Calculated properties

We ran HSE on the As1 C2 Cr4 Ge1(11-20) surface (P-6m2) (thickness t = 5.9 Å) (remark: doubtful) and found that its vacuum work function is 4.54 eV.
When the Mo1 O2 Sc1(11-20) surface (R-3m) (thickness t = 7.6 Å) is calculated with GGA-PBEsol, the vacuum work function is 2.17 eV.
When the Co1 Ir8 Rh2(100) surface (C2/m) (thickness t = 13.2 Å) is calculated with r2SCAN+rVV10, the vacuum work function is 4.93 eV.
When the In3 Sn1(111) surface (Pm-3m) (thickness t = 5.4 Å) is calculated with r2SCAN+SOC (remark: doubtful), the vacuum work function is 4.11 eV.
We ran GGA-PBEsol on the B2 Ba1 Rh2(101) surface (I4/mmm) (thickness t = 11.0 Å) and found that its vacuum work function is 3.97 eV.
When the Ge4 Mo3 Zr2(010) surface (P21/c) (thickness t = 10.2 Å) is calculated with HSEsol, the vacuum work function is 3.75 eV.
We ran r²SCAN on the Ag4 Au5 Pt1(110) surface (P4/mmm) (thickness t = 8.1 Å) and found that its vacuum work function is 4.73 eV.
We ran WC on the In1 Ni1 Y1(10-10) surface (P-62m) (thickness t = 6.4 Å) and found that its vacuum work function is 2.62 eV.
We ran DFT-LDA on an isolated sheet of Ge1 Sc1 Se3 (Cmc21) (number of layers: 1) and found that its vacuum work function is 5.84 eV.
We ran r²SCAN on the Co1 Ir3(100) surface (I4/mmm) (thickness t = 3.7 Å) and found that its vacuum work function is 5.26 eV.
We ran r²SCAN on the ordered MoSi0.5Ge1.5(010) surface (Cm) (thickness t = 4.9 Å) and found that its vacuum work function is 4.75 eV.
When a film, in (110) orientation, of Al1 Ca3 Mg2 (thickness ~11 Å, La replacing the outermost Ca atoms) is calculated with SCAN+rVV10, the vacuum work function is 3.17 eV.
We ran SCAN+rVV10 on the Au1 La1 Pt1 Si2(100) surface (P4/nmm) (thickness t = 12.9 Å) and found that its vacuum work function is 4.24 eV.
When a film, in (010) orientation, of Co1 Ni3 Pt3 (ca. 7 Å thick, in the ordered crystal's own setting, outermost Pt sites occupied by Ru) is calculated with BLYP, the vacuum work function is 4.50 eV.
We ran HSE on the Au2 Ta3(001) surface (I4/mmm) (thickness t = 15.2 Å) and found that its vacuum work function is 4.97 eV.
We ran optB88-vdW on a film, in (110) orientation, of Co1 Ge4 Ir2 (ca. 10 Å thick, in the ordered crystal's own setting, outermost Ge sites occupied by Al) and found that its vacuum work function is 4.67 eV.
When a film, in (101) orientation, of Ba1 Mg1 (thickness ~12 Å, Ca replacing the outermost Ba atoms) is calculated with v2-sregTM, the vacuum work function is 3.01 eV.
When the Pd4 Pt4 Zn1(110) surface (I4/mmm) (thickness t = 17.4 Å) is calculated with r²SCAN, the vacuum work function is 5.22 eV.
When a (11-20) film of Sc4InAl (about 7 Å thick, with Ge for the outermost Al) is calculated with r²SCAN, the vacuum work function is 3.70 eV.
When the (010) surface of MoCS (Cmc21) (5.0 Å film) is calculated with GGA-PBEsol, the vacuum work function is 4.67 eV.
When a film, in (110) orientation, of As1 Ca2 P1 Sn2 (approximately 12 Å thick) is calculated with HISS+SOC, the vacuum work function is 4.08 eV.
We ran GGA-PBEsol on the Cr4 Ga1(100) surface (I4/m) (thickness t = 9.5 Å) (remark: doubtful) and found that its vacuum work function is 4.09 eV.
When a film, in (010) orientation, of Au4 Mg1 Ti1 (~9 Å thick ({001} of the parent tetragonal lattice), outermost Au replaced by Hg) is calculated with WC, the vacuum work function is 3.03 eV.
When the Bi2 In6 Ni1(10-10) surface (P-62m) (thickness t = 6.9 Å) is calculated with N12, the vacuum work function is 3.85 eV.